vdW-DF-C09 run on AgCu intermetallic (P4/nmm, no. 129), (1 0 0)-oriented surface, film 4.3 angstroms in thickness (remark: doubtful: it includes the strain energy of another functional's geometry) finished: surface energy = 1.84 J/m2
vdW-DF3-opt1 run on MgRhNiIn intermetallic (F-43m, no. 216), (1 1 0)-oriented surface, film 4.4 angstroms in thickness (remark: doubtful: it includes the strain energy of another functional's geometry) finished: surface energy = 1.38 J/m2
r²SCAN+SOC run on TaV4Ga3 intermetallic (Immm, no. 71), (1 0 0)-oriented surface, film 8.5 angstroms in thickness (remark: doubtful: it includes the strain energy of another functional's geometry) finished: surface energy = 2.19 J/m2
HISS run on cesium zinc indium phosphide CsZnInP2 (C2/m, no. 12), (0 1 0)-oriented surface, film 4.2 angstroms in thickness (remark: doubtful: it includes the strain energy of another functional's geometry) finished: surface energy = 0.42 J/m2
PET-MAD-S 1.6 (machine-learned potential) run on Ba8Ca intermetallic (I4/mmm, no. 139), (1 0 0)-oriented surface, film 6.4 angstroms in thickness finished: surface energy = 0.34 J/m2
PBEsol run on B3PAsSb (Cm), (010) surface, 5.1 Å film finished: surface energy = 1.57 J/m2
HISS run on SrPt2ZnGe (I-4m2), (100) surface, 10.8 Å film (remark: doubtful: it includes the strain energy of another functional's geometry) finished: surface energy = 1.01 J/m2
HSE12s run on yttrium zirconium germanide YZrGe (P4/nmm, no. 129), (1 0 0)-oriented surface, film 4.1 angstroms in thickness (remark: doubtful: it includes the strain energy of another functional's geometry) finished: surface energy = 1.49 J/m2
HSE06 run on Ca3Zn2Si4 (C2/m), (001) surface, 16.2 Å film (remark: doubtful: it includes the strain energy of another functional's geometry) finished: surface energy = 1.11 J/m2
PBEsol run on sodium rhodium selenide NaRhSe2 (R-3m, no. 166), (11-20)-oriented surface, film 3.8 angstroms in thickness finished: surface energy = 0.69 J/m2
HSE06 run on Ti2Pd3 (Cmcm), (110) surface, 4.4 Å film (remark: doubtful: it includes the strain energy of another functional's geometry) finished: surface energy = 1.84 J/m2
HSE06 run on Cs2GeF2Cl4(1 0 0) slab (I4/mmm, no. 139), film 7.0 angstroms in thickness finished: surface energy = 0.08 J/m2
r²SCAN+SOC run on YGa3Al2 intermetallic (P-3m1, no. 164), (11-20)-oriented surface, film 6.8 angstroms in thickness (remark: doubtful: it includes the strain energy of another functional's geometry) finished: surface energy = 0.97 J/m2
MS-PBEl run on zirconium niobium silicide ZrNbSi (Pnma, no. 62), (0 1 0)-oriented surface, film 3.6 angstroms in thickness (remark: doubtful: it includes the strain energy of another functional's geometry) finished: surface energy = 2.26 J/m2
HSE06 run on calcium silver gallium nitride Ca2AgGaN (P21/m, no. 11), (0 1 0)-oriented surface, film 7.2 angstroms in thickness (remark: doubtful: it includes the strain energy of another functional's geometry) finished: surface energy = 0.92 J/m2
HISS run on Pd3NiCu2 intermetallic (P4/mmm, no. 123), (1 1 0)-oriented surface, film 4.1 angstroms in thickness (remark: doubtful: it includes the strain energy of another functional's geometry) finished: surface energy = 1.29 J/m2
HSE06 run on LiPoO2Br(0 0 1) slab (P21/m, no. 11), film 14.3 angstroms in thickness finished: surface energy = 0.78 J/m2
PET-OMat-S (machine-learned potential) run on Ta5Fe (P4/mmm), (101) surface, 9.1 Å film finished: surface energy = 2.50 J/m2
PBEsol run on AuAg3 intermetallic (Cmcm, no. 63), (0 0 1)-oriented surface, film 9.4 angstroms in thickness finished: surface energy = 0.97 J/m2
PBEsol+D3(BJ) run on Mg5Zn4Al4 (I4/m), (101) surface, 7.6 Å film (remark: doubtful: it includes the strain energy of another functional's geometry) finished: surface energy = 1.30 J/m2
PBEsol run on corundum-type In2O3 (R-3c), (11-20) surface, 11.0 Å film finished: surface energy = 1.37 J/m2
LDA run on CoNi2Cu intermetallic (P4/mmm, no. 123), (1 1 0)-oriented surface, film 5.2 angstroms in thickness (remark: doubtful: it includes the strain energy of another functional's geometry) finished: surface energy = 3.19 J/m2
WC run on Mn2NiAl3 intermetallic (P4/mmm, no. 123), (1 1 0)-oriented surface, film 7.8 angstroms in thickness (remark: doubtful: it includes the strain energy of another functional's geometry) finished: surface energy = 2.16 J/m2
HISS run on Hf4RuRh3 intermetallic (I4/mmm, no. 139), (1 0 0)-oriented surface, film 11.3 angstroms in thickness (remark: doubtful: it includes the strain energy of another functional's geometry) finished: surface energy = 1.74 J/m2
PBEsol run on Sc4Ge2O(1 0 0) slab (I4/mmm, no. 139), film 4.1 angstroms in thickness finished: surface energy = 1.32 J/m2
SOGGA run on MgY8S4 (I4/m), (101) surface, 11.0 Å film (remark: doubtful: it includes the strain energy of another functional's geometry) finished: surface energy = 1.29 J/m2
PET-OMat-S (machine-learned potential) run on MnNi3 (I4/mmm), (100) surface, 7.0 Å film finished: surface energy = 2.33 J/m2
PBEsol run on IrRh intermetallic (Pmmn, no. 59), (1 1 0)-oriented surface, film 8.8 angstroms in thickness finished: surface energy = 2.59 J/m2
PBEsol run on Ta3Mo2Rh intermetallic (Cmmm, no. 65), (0 1 0)-oriented surface, film 6.7 angstroms in thickness finished: surface energy = 3.37 J/m2
HSE06 run on Pt2Sn intermetallic (I4/mmm, no. 139), (1 0 0)-oriented surface, film 3.9 angstroms in thickness (remark: doubtful: it includes the strain energy of another functional's geometry) finished: surface energy = 1.40 J/m2
r2SCAN run on LaNiSb (P63/mmc), (11-20) surface, 8.7 Å film finished: surface energy = 1.13 J/m2
r²SCAN+D3(BJ)-ATM run on potassium cuprate(III) (Cmcm, no. 63), (1 0 0)-oriented surface, film 4.5 angstroms in thickness finished: surface energy = 0.31 J/m2